DFT results

Within MACE-MPA-0 (machine-learned potential), triclinic NaZnCdInS<sub>4</sub> (P1, triclinic) (ordered P1 structure with 80% unlike-atom pairs) is found to have a transverse sound velocity v<sub>t</sub> of the polycrystalline aggregate of 1.933 km/s and a θ<sub>D</sub> from the mean sound velocity of 221.2 K. Within PET-OMat-S (machine-learned potential), GaAlBi2 (Pmm2) (+1.5% biaxial strain in the (001) plane) is found to have a total energy per atom referenced to zero strain of 2.576 meV/atom and a mean in-plane normal stress in the tension-positive convention of 0.820 GPa.